1. gaseous AlCl2(Me-amd), name: dichloro(N,N'-dimethylacetamidinato)aluminium: G0W0@ωB97X-D3(BJ)//ωB97X-D3(BJ) (remark: not checked against measurements) IE of occupied level 20, numbered from the top with degenerate levels merged 23.9 eV, IE of occupied level 21, numbered from the top with degenerate levels merged 24.1 eV, IE of occupied level 22, numbered from the top with degenerate levels merged 24.6 eV, IE of occupied level 23, numbered from the top with degenerate levels merged 27.5 eV, IE of occupied level 24, numbered from the top with degenerate levels merged 30.3 eV
2. gaseous TePh2, name: diphenyltellurium: G0W0@ωB97X-D3(BJ)//ωB97X-D3(BJ) (remark: not checked against measurements) IE of occupied level 20, numbered from the top with degenerate levels merged 23.5 eV, IE of occupied level 21, numbered from the top with degenerate levels merged 23.7 eV, IE of occupied level 22, numbered from the top with degenerate levels merged 26.3 eV
3. gaseous Al(OH)(Me-amd)2, name: bis(N,N'-dimethylacetamidinato)(hydroxo)aluminium: G0W0@ωB97X-D3(BJ)//ωB97X-D3(BJ) (remark: not checked against measurements) IE of occupied level 20, numbered from the top with degenerate levels merged 22.9 eV, IE of occupied level 21, numbered from the top with degenerate levels merged 23.7 eV, IE of occupied level 22, numbered from the top with degenerate levels merged 26.4 eV, IE of occupied level 23, numbered from the top with degenerate levels merged 28.6 eV, IE of occupied level 24, numbered from the top with degenerate levels merged 29.1 eV
4. gaseous InH2(NiPr2), name: (diisopropylamido)dihydridoindium: G0W0@ωB97X-D3(BJ)//ωB97X-D3(BJ) (remark: not checked against measurements) IE of occupied level 20, numbered from the top with degenerate levels merged 24.8 eV, IE of occupied level 21, numbered from the top with degenerate levels merged 27.3 eV
5. gaseous ZnCl(hmds), name: (bis(trimethylsilyl)amido)chlorozinc: G0W0@ωB97X-D3(BJ)//ωB97X-D3(BJ) (remark: not checked against measurements) IE of occupied level 20, numbered from the top with degenerate levels merged 23.0 eV, IE of occupied level 21, numbered from the top with degenerate levels merged 24.3 eV, IE of occupied level 22, numbered from the top with degenerate levels merged 25.0 eV
6. gaseous SbCl3(thf), name: trichloro(tetrahydrofuran)antimony: G0W0@ωB97X-D3(BJ)//ωB97X-D3(BJ) (remark: not checked against measurements) IE of occupied level 20, numbered from the top with degenerate levels merged 20.5 eV, IE of occupied level 21, numbered from the top with degenerate levels merged 24.3 eV, IE of occupied level 22, numbered from the top with degenerate levels merged 24.4 eV, IE of occupied level 23, numbered from the top with degenerate levels merged 25.2 eV, IE of occupied level 24, numbered from the top with degenerate levels merged 25.5 eV, IE of occupied level 25, numbered from the top with degenerate levels merged 32.4 eV